Computed values

* NaBiS2 [P-6m2]: PBEsol density ρ 4.211 g/cc, cell length a 3.997 angstrom, unit cell dimension c 8.441 angstrom, mean distance d_avg of the 2 nearest atoms from the Na site 2.572 angstrom
* AuIn [Cmmm], pressurized to 3 GPa: PBEsol calculated band gap 0.00 eV [measured: AuIn (phase not stated) at ambient pressure: band gap = 0 eV (a metal, no gap)]